DFT results

Within PBE0-D3(BJ), the gas-phase reaction MnCp(CO)2(py) → MnCp(CO)2 + pyridine (py: pyridine) is found to have a Mn-N distance to the leaving ligand in the reactant of 2.018 Å, a total Wiberg-Mayer bond order to the leaving ligand of 0.40, a relaxed force constant of the bond that breaks of 151 N/m, a Bader charge on the leaving ligand in the reactant of 0.07 e and an electronic dissociation energy to unrelaxed fragments of 168 kJ/mol.